First-principles data

| Formula | Space group | System | Theory | Calculated band-gap energy [eV] |
|---|---|---|---|---|
| ordered Mg0.5Hg0.5Te | P3m1, #156 | (11-20) surface, thickness t = 4.6 Å | DFT (PBEsol) | 2.2 |
| Sc7Rh2Se2 | Imm2 | - | HISS | 0.0 |
| Sr-Cu-Al compound Sr2Cu3Al6 | P-62m, #189 | - | r2SCAN meta-GGA | 0.0 |
| Fe-Co-Pt compound FeCoPt2 | Cm, #8 | (010) surface, thickness t = 5.4 Å | PBEsol+DMFT | 0.0 |
| yttrium scandium zirconium nitride (Y2ScZr3N6) | C2/m, #12 | (010) surface, thickness t = 4.9 Å | HSE06 hybrid DFT | 0.0 |
| Co-Al compound CoAl5 | P-3m1, #164 | (10-10) surface, thickness t = 12.1 Å | DFT (PBEsol) | 0.0 |
| cesium aluminum bismuth hydride (CsAlBiH) | P3m1, #156 | - | HSE06 hybrid DFT | 1.2 |
| Br1 F1 Sn1 | P2_1/m, #11 | - | OFR2 | 2.6 |
| Rh-Pt compound RhPt | I4_1/amd, #141 | (110) surface, thickness t = 9.5 Å | HSE06 hybrid DFT | 0.0 |
| tantalum nickel silicide (Ta2NiSi2) | C2/m, #12 | (001) surface, thickness t = 8.0 Å | HSE06 hybrid DFT | 0.0 |
| Ag-Cu compound Ag2Cu | Fmmm, #69 | (110) surface, thickness t = 7.6 Å | HSE06 hybrid DFT | 0.0 |
| Mn-Rh-Pt compound Mn3Rh2Pt | P-3m1, #164 | (10-10) surface, thickness t = 3.7 Å | PBEsol+DMFT | 0.0 |
| La-Ag-In compound La6AgIn5 | - | thin film exposing the (010) face, parent-cubic {110} orientation, thickness of about 8 Å, with replacement of the outermost indium by tin | r2SCAN meta-GGA | 0.0 |
| dibarium silicide | Pnma, #62 | (001) surface, thickness t = 19.9 Å | HSE06 hybrid DFT | 0.3 |
| TiTa2NbC4 | P4mm | - | HSE06 hybrid DFT | 0.0 |
| ordered Mg0.5Cd0.5S | Cm, #8 | (010) surface, thickness t = 6.1 Å | HSE06 hybrid DFT | 3.4 |
| AlB2N3 | P63/mcm | sheet, 1 layer | r2SCAN meta-GGA | 4.4 |
| LaCo2Ga5 | Immm | (100) surface, 7.9 Å film | HSE06 hybrid DFT | 0.0 |
| As1 Ni5 Te2 | I4/mmm, #139 | nanosheet, 1 ML | rev-vdW-DF2 | 0.0 |
| Y2TeS | P63/mmc | (11-20) surface, 8.0 Å film | DFT (PBEsol) | 0.0 |
| lithium persulfide | Fmmm, #69 | - | r2SCAN meta-GGA | 1.8 |
| Br4 Pb6 Se1 Te3 | P1, #1 | - | evGW@r2SCAN | 1.7 |
| rubidium copper oxide (RbCuO2) | Cmcm, #63 | (100) surface, thickness t = 7.3 Å | DFT-LDA | 0.2 |
| Cd1 In1 Sb1 Se1 | - | thin film exposing the (11-20) face, thickness: approx. 9 Å, indexing: ordered cell, substitution: As for outermost Sb | HSE06 hybrid DFT | 1.7 |